First-principles data

crystal & symmetry & functional & remark & net moment [μB/atom] \\
\hline
BaHfAg4 & Cmmm & r²SCAN & the magnetic order is undecided & 0.1 \\